Calculated properties

| Formula | Space group | Case | Functional | Vacuum work function [eV] |
|---|---|---|---|---|
| Sc6Zr2O | C2/m | (100) surface, 11.6 Å film | r2SCAN | 3.4 |